Calculations on a nanosheet of niobium molybdenum selenide (NbMoSe<sub>4</sub>) (Pmma) (4-layer stack) with PBE+D3(BJ) yield a mean distance to the nearest neighbour of 2.549 Å.

Calculations on the (100) surface of PdSeS (Pca21) (8.8 Å film) with PBE yield a mean distance to the nearest neighbour of 2.285 Å, a distance between the film's outermost nuclei of 7.557 Å and a shortest distance between two atoms of 2.231 Å.

With PBEsol, we obtain for a (11-20)-oriented surface of WC-type MoN (5.7 Å thick layer) a mean distance to the nearest neighbour of 2.072 Å, a distance between the film's outermost nuclei of 4.112 Å and a shortest distance between two atoms of 2.041 Å.

With PBE, we obtain for a slab cut parallel to the (11-20) plane of Ag (~7 Å thick, outermost Ag replaced by Cu) a mean distance to the nearest neighbour of 2.580 Å, a height between the outermost atoms of 5.101 Å and a distance from a replaced site to the nearest atom of the rest of the film of 2.559 Å.

With PBEsol, we obtain for a (11-20)-oriented surface of ZnGaPS (R3m) (3.8 Å thick layer) a mean distance to the nearest neighbour of 2.263 Å, a distance between the film's outermost nuclei of 2.440 Å and a shortest distance between two atoms of 2.260 Å.

With PBEsol, we obtain for the (11-20) surface of TlBiSeTe (R3m) (4.4 Å film) a mean distance to the nearest neighbour of 2.817 Å, a distance between the film's outermost nuclei of 2.392 Å and a shortest distance between two atoms of 2.664 Å.

Calculations on the (100) surface of alpha-RbAlF4 (P4/mbm) (5.2 Å film) with PBE yield a mean distance to the nearest neighbour of 1.961 Å, a distance between the film's outermost nuclei of 4.850 Å and a shortest distance between two atoms of 1.750 Å.

With r2SCAN, we obtain for a (11-20)-oriented surface of ordered Hg<sub>0.5</sub>Zn<sub>0.5</sub>Te (R3m) (6.7 Å thick layer) a mean distance to the nearest neighbour of 2.656 Å, a distance between the film's outermost nuclei of 5.044 Å and a shortest distance between two atoms of 2.597 Å.